Simulation summary

Nb3Rh (Pm-3n) by PET-OMAD-S (machine-learned potential) => heat of formation -0.27 eV/atom
Ta2GaC (R3m) by DFT-HSE06 => heat of formation -0.65 eV/atom
MgCu2SnSe4 (I-4) by PBEsol+D3 => heat of formation -0.49 eV/atom
NaLi2TaO4 (C2/m) by DFT (LDA) => heat of formation -2.67 eV/atom
TiMoReS6 (Cm) by BEEF-vdW => heat of formation -0.91 eV/atom
Ba2Zn3CdO6 (C2) by WC => heat of formation -1.89 eV/atom
NaLi2O9 (Imm2) by DFT (LDA) => heat of formation -0.98 eV/atom
TaMo (C2/m) by DFT-HSE06 (remark: doubtful: it includes the strain energy of another functional's geometry) => heat of formation -0.18 eV/atom
MgLaZn2Ge2 (P-3m1) by vdW-DF-cx (remark: doubtful: it includes the strain energy of another functional's geometry) => heat of formation -0.44 eV/atom
La4PAsBiSb (P2/m) by SOGGA => heat of formation -1.30 eV/atom
NbRu2Pt (P4/mmm) by PET-OMat-S (machine-learned potential) => heat of formation -0.37 eV/atom
CuBi2MnO6 (C2/m) by DFT-r2SCAN (remark: not the ground state) => heat of formation -1.35 eV/atom
InAlAsSb (P2221) by r²SCAN+D3(BJ) (remark: doubtful: it includes the strain energy of another functional's geometry) => heat of formation -0.32 eV/atom
AgSc2In (Pmmm) by DFT-PBEsol => heat of formation -0.42 eV/atom
CaO4 (P2/m) by SCAN+rVV10 => heat of formation -1.12 eV/atom
Cu2YBiO6 (R3) by r²SCAN+rVV10 (remark: doubtful) => heat of formation -1.64 eV/atom
CuCd2GaTe4 (I-42m) by SCAN+rVV10 => heat of formation -0.33 eV/atom
MgTaN2 (I41/amd) by RPA@r²SCAN => heat of formation -1.20 eV/atom
anatase-type TaNO by optB88-vdW => heat of formation -2.27 eV/atom
Zr3S2Se4 (P-3m1) by optB88-vdW => heat of formation -1.52 eV/atom
Ga5AsSb4 (I-4m2) by DFT-r2SCAN => heat of formation -0.26 eV/atom
Au2SnGeTe4 (Fmm2) by PBEsol+D3(BJ) (remark: doubtful: it includes the strain energy of another functional's geometry) => heat of formation 0.11 eV/atom
WHf2O6 (C2) by BLYP (remark: doubtful: it includes the strain energy of another functional's geometry) => heat of formation -2.88 eV/atom
Au2Cd3 (R-3m) by MS0 => heat of formation -0.07 eV/atom